DFT results

We ran r2SCAN+rVV10 on MgHg2Cd2Te5 (I-4m2) and found that its ρ is 6.22 g/cm³, its ΔE vs. competing phases is 4 meV per atom and its energy of cohesion is 2.32 eV per atom.